Computed values

Stillinger-Weber (force field) predicts that CdHg₃ZnTe₅ [Imm2] has a G_VRH of 16.32 GPa, a Young's modulus E in the Hill approximation of 43.62 GPa, a Poisson's ratio from the Hill-averaged bulk and shear moduli of 0.336, an aggregate compressional wave velocity VP of 3.027 km/s, a polycrystalline transverse sound velocity of 1.504 km/s and a θD from elastic constants of 157.3 K.

PBEsol predicts that the (110) surface plane of VMn₅Ga₄ [P4/mmm] (6.0 Å thin film) (remark: doubtful) has a work function of 4.79 eV.

PET-OMat-S (machine-learned potential) gives the Cr_Fe defect in L12 Fe₃Pt (on 1 of 24 sublattice sites) a substitution energy E_sub of 0.06 eV.

PBEsol predicts that the (110) surface of MgTaPt2 [P4/mmm] (10.1 Å film) has a specific surface energy of 2.16 J/m^2.

PET-OMat-S (machine-learned potential) gives HfPt₇ [I4/mmm] a volume of 16.0 Å³ per atom.

r²SCAN+D4 gives a neutral Cs vacancy in Cs2SbOF5 [I4mm] (36-atom cell) a computed maximum gap around the Fermi energy of 3.928 eV and a computed occupied-unoccupied gap of 0.000 eV.

PBEsol predicts that the neutral V_Ge defect (site 11 of 13) in ordered Sn₀.₁₂₅Ge₀.₈₁₂₅Si₀.₀₆₂₅ [Cm] (32-atom host supercell, chemical potentials taken from the elemental phases) (remark: doubtful: it relaxed to a cell whose proportions differ from the given one's by over 8%) has a formation energy E_f of 1.51 eV.

PBEsol gives Y₃CoAl₃Sn₂ [P-62m] a computed electronic band gap of 0.00 eV.

HSE06 predicts that a thin film exposing the (101) face of ZrTiAg (ca. 10 Å thick, outermost silver exchanged for zinc) has a computed electronic band gap of 0.00 eV.

HSE06 predicts that the Hf_Y defect in YWB₄ [Pbam] (on 1 of 8 sublattice sites) has a computed occupied-unoccupied gap of 0.000 eV.

r2SCAN gives Ga₃PAsSb [P-4m2] a lattice parameter a of 4.068 Å and a unit cell dimension c of 17.24 Å.

vdW-DF3-opt2 gives Zn₄Ge₄Te₃Se [P3m1] a DOS within ~0.4 eV of EF of 0.373 states/eV per atom.

r2SCAN gives zinc replacing boron in SrB₂F₈ [C2/m] (1 out of 8) a substitution energy E_sub of 6.40 eV.

r2SCAN gives Sr4Mg3Zn2 [C2/m] a DOS within ~0.2 eV of EF of 0.757 states/eV per atom.

optPBE-vdW predicts that the neutral V_Ba defect (site 3 of 3) in Ba₃MgTaNbO₉ [P3m1] (30 atoms per supercell) (remark: doubtful: the moment doesn't fit the electron count, so bands are partly filled on this k-mesh) has a total magnetic moment per cell of 1.119 μ_B and a maximum site-projected spin moment of 0.298 μ_B.

HSE06 predicts that Hf₂ZrNbN₃ [R3m] has a computed electronic band gap of 0.00 eV.

PBEsol+U gives the Nb_Ge defect in Ni₂GeO₄ (nickel orthogermanate) [Fd-3m] (on 1 of 4 sublattice sites) a total magnetic moment per cell of 15.05 μ_B and a maximum site-projected spin moment of 1.776 μ_B.

HSE06 gives the (100) surface plane of CoPtNi₂ [I4/mmm] (9.0 Å thin film) a work function of 4.44 eV.

MACE-MPA-0 (machine-learned potential) gives an atomically thin sheet of VCl₃ (vanadium trichloride) [R-3] (layer count 1) (remark: doubtful: it includes the strain energy of another functional's geometry) an enthalpy of formation of -1.36 eV per atom.

HSE06 predicts that the (010) surface plane of WVO₄ [Pbcn] (16.6 Å thin film) (remark: not the ground state; doubtful: it includes the strain energy of another functional's geometry) has a specific surface energy of 0.87 J/m^2.

r2SCAN predicts that ScRuRh₂B [P4/mmm] has a DOS within ~0.4 eV of EF of 0.550 states/eV per atom.

PBEsol predicts that the (100) surface of Nb2S [C2/m] (20.4 Å film) has a DOS within ~0.2 eV of EF of 0.610 states/eV per atom.

PET-OMat-S+D3(BJ) (machine-learned potential) gives InGaSSe2 [R3m] a volume of 24.3 Å³ per atom.

r2SCAN gives the (11-20) surface of Hf2NiCu3Al2 [P3m1] (8.3 Å film) a computed electronic band gap of 0.00 eV.

vdW-DF-cx predicts that Ca₅Ir₃S₉O₃ [P-62m] (remark: doubtful: it includes the strain energy of another functional's geometry) has a mixing energy relative to Ca₅Ir₃O₁₂ and Ca₅Ir₃S₁₂ in the P-62m structure of 223.1 meV atom⁻¹.

r2SCAN gives the neutral V_Y defect in Y₃CuSiSe₇ [P6₃] (24-atom host supercell, chemical potentials taken from the elemental phases) a formation energy E_f of 7.80 eV.

PBEsol predicts that the Pt_Ni defect in half-Heusler NiMnSb (on 1 of 8 sublattice sites) has a substitution energy E_sub of -0.25 eV.

r2SCAN predicts that the (10-10) surface plane of Nb₄V₂Mo₃ [P-3m1] (11.6 Å thin film) has a specific surface energy of 2.84 J/m^2.

TM predicts that the (11-20) surface plane of TaAl [P6₃/mmc] (8.7 Å thin film) (remark: doubtful: it includes the strain energy of another functional's geometry) has a specific surface energy of 2.57 J/m^2.

r2SCAN predicts that the neutral V_Cd defect (next to 3 S and 1 Se) in Cd₄SSe₂Te [R3m] (32-atom host supercell, chemical potentials taken from the elemental phases) has a formation energy E_f of 3.64 eV.

SevenNet-0 (machine-learned potential) predicts that Mg4SnSe2STe2 [Pm] has a volume of 23.9 Å³ per atom.

PBEsol predicts that Ba₂SrIrO₆ [C2/m] (remark: doubtful: two programs disagree under PBEsol) has a mixing energy relative to Ba₃IrO₆ and Sr₃IrO₆ in the C2/m structure of -56.90 meV atom⁻¹.